Calculations on the 24 Ga atoms in amorphous InGaZnO₄ generated with a cooling rate of 3 K/ps (no defects, quench #2) with HSE06 on r2SCAN geometries (remark: such values missed their lab check; a learned potential made the glass) yield a mean absolute ⁷¹Ga quadrupolar coupling constant C_Q over all sites of 18.2 MHz, a mean gallium-71 quadrupolar coupling magnitude C_Q for the 21 atoms with 4 oxygen nearest neighbours of 17.8 MHz and a mean gallium-71 quadrupolar coupling magnitude C_Q for the 3 atoms with 5 oxygen nearest neighbours of 20.8 MHz.

Calculations on the reaction O-HfBr3* + H2S → O-HfBr2(SH)* + HBr (co-reactant's ligand exchange; following O-H* + HfBr4 → O-HfBr3* + HBr; the grafted Hf is bonded to one O and one OH of the surface) on α-cristobalite SiO₂(101) with single silanols (one OH per surface Si) at 4.9 per nm² (surface cell area 1.63 nm²) with transition-state theory on rev-vdW-DF2//r2SCAN+rVV10 (remark: r2SCAN+rVV10 missed its lab check on barriers; the products lie above the transition state) yield a log₁₀ of the first-order rate constant for reaction from the adsorbed state, in s⁻¹, at 300 °C of 4.8 and a log₁₀ of the first-order rate constant for reaction from the adsorbed state, in s⁻¹, at 400 °C of 5.8.